Al3Ir [P63/mmc], unsupported Ø 0.6 nm nanowire with [2-1-10] axial orientation, made, 8 atoms per unit cell, composition Al6Ir2 by r2SCAN meta-GGA → N_broken/N_bulk for bonds no longer than 3.06 Å in the ideal cut 43 %, ratio of undercoordinated to total atoms Nuc/N_tot for the ideal bulk truncation 100 %
Re [P63/mmc], unsupported Ø 0.97 nm nanowire with [2-1-10] axial orientation, made, 14-atom repeat unit by r2SCAN meta-GGA → N_broken/N_bulk for bonds no longer than 3.29 Å in the ideal cut 25 %, ratio of undercoordinated to total atoms Nuc/N_tot for the ideal bulk truncation 71 %